{"formula": "Ac1 Bi2 Na3 Se6", "sg": "C2/m, monoclinic", "xc": "r²SCAN+rVV10", "V/N [A^3/atom]": 27.6}
{"formula": "Ga5 Sn1 Zn2", "sg": "Immm, orthorhombic", "xc": "r2SCAN", "ε′(633 nm)": -48, "Im(ε) at 633 nm": 31}